Calculated properties

At the r2SCAN level, Ru2Si3 (I4/mmm) shows a calculated band gap of 0.00 eV. In the lab, Ru2Si3 (orthorhombic, Pbcn) shows a band gap of 1.08 eV (single crystal, from intrinsic-region resistivity, electrical resistivity).
At the HSE06 level, BaTiMnP2O (Pmmm) shows a calculated band gap of 0.00 eV.
At the HSE12 level, ordered Cd0.2Mg0.4Zn0.4S0.2Te0.8 (Cm) shows a calculated band gap of 2.48 eV.
According to revTPSS, monoclinic ZnWO4 has a calculated band gap of 2.99 eV.
According to DD-r2SCANH, MgCdZnO3 (P3m1) (-1.5% uniaxial strain along [1-100]) has a calculated band gap of 2.28 eV.
According to r2SCAN50, RbAg3Se2 (P-3m1) has a calculated band gap of 4.83 eV.
At the HSE06 level, CaCuGa2Si (Imm2) shows a calculated band gap of 0.00 eV.
According to r2SCAN, IrPt (Pmma) has a calculated band gap of 0.00 eV.